First-principles data

compound  case  functional  remark  momentum-transfer cross section (at 100 eV) [Å²]  momentum-transfer cross section (at 300 eV) [Å²]  momentum-transfer cross section (at 1000 eV) [Å²]  momentum-transfer cross section (at 3000 eV) [Å²]
He–Cd pair (neutral atoms, isolated)  lowest electronic state found, classical scattering by the repulsive part of the potential, by centre-of-mass energy  scalar-relativistic r²SCAN  not checked against measurements  1.68  0.831  0.347  0.127